First-principles data

Within DFT-PBEsol, Pd substituting for Cu in Ti3Ru2Cu (P4/mmm) (1 in 4) is found to have a substitution energy E_sub of -0.90 eV. Within DFT (r2SCAN), tellurium-site iodine (I_Te) (6-fold site) in Sb₈Te₃ (#12) (1 in 9) (remark: doubtful: it includes the strain energy of another functional's geometry) is found to have a substitution energy E_sub of 0.26 eV. Within r2SCAN+SOC, indium-site aluminum (Al_In) (site 2 of 5) in GaIn₅P₄Sb₂ (#8) (1 in 15) is found to have a substitution energy E_sub of -0.49 eV. Iridium-site indium (In_Ir) in Al₄IrNi₂Ru (#166) (1 in 4) was studied in hybrid DFT (HSE06), where its substitution energy E_sub equals 4.00 eV. Aluminum-site gallium (Ga_Al) (site 1 of 3) in Al₄Ca₂CuPt₃ (#21) (1 in 12) was studied in PET-OMat-S (machine-learned potential), where its substitution energy E_sub equals 0.39 eV. Copper-site tellurium (Te_Cu) (site 2 of 2) in AsCu₃S₄ (#31) (1 in 12) was studied in rev-vdW-DF2 (remark: doubtful: it includes the strain energy of another functional's geometry), where its substitution energy E_sub equals 1.98 eV. Within hybrid DFT (HSE06), arsenic-site sulfur (S_As) (site 3 of 5) in Al₃As₅In₃P (#6) (1 in 10) (remark: doubtful: it includes the strain energy of another functional's geometry) is found to have a substitution energy E_sub of 0.47 eV. Within MACE-MPA-0 (machine-learned potential), indium-site lead (Pb_In) (site 2 of 3) in tetragonal indium sulphide (1 in 16) is found to have a substitution energy E_sub of 0.79 eV. Within DFT-PBEsol, gallium-site tin (Sn_Ga) (site 4 of 4) in Al₂Ga₄P₃Sb₃ (#156) (1 in 12) (remark: doubtful) is found to have a substitution energy E_sub of 0.79 eV. Within r2SCAN+rVV10, Mo substituting for W in WTi2VC4 (P-1) (1 in 4) (remark: doubtful: it includes the strain energy of another functional's geometry) is found to have a substitution energy E_sub of 0.01 eV. Selenium-site tellurium (Te_Se) (site 2 of 2) in S₄Se₂Ti₃ (#156) (1 in 8) was studied in vdW-DF-cx (remark: doubtful: it includes the strain energy of another functional's geometry), where its substitution energy E_sub equals 0.63 eV. Cobalt-site rhodium (Rh_Co) in CoHfInIr (#216) (1 in 8) was studied in DFT-PBEsol, where its substitution energy E_sub equals -0.93 eV. Niobium-site scandium (Sc_Nb) (next to 2 Al, 6 Mo and 6 Nb) in AlMo₅Nb₆ (#12) (1 in 12) was studied in r2SCAN+SOC (remark: doubtful: it includes the strain energy of another functional's geometry), where its substitution energy E_sub equals 0.62 eV. Within r2SCAN+SOC, titanium-site vanadium (site 2 of 2) in CSnTi₃ (#12) (1 in 18) (remark: doubtful: it includes the strain energy of another functional's geometry) is found to have a substitution energy E_sub of 0.72 eV. Within MACE-MPA-0 (machine-learned potential), selenium-site phosphorus (P_Se) (site 2 of 3) in MoSe₃TeTi (#156) (1 in 12) (remark: doubtful: it includes the strain energy of another functional's geometry) is found to have a substitution energy E_sub of 1.01 eV. Tin-site tellurium (Te_Sn) (3-fold site) in tritin tetraoxide (#14) (1 in 12) was studied in DFT (LDA) (remark: doubtful: it includes the strain energy of another functional's geometry), where its substitution energy E_sub equals 2.76 eV.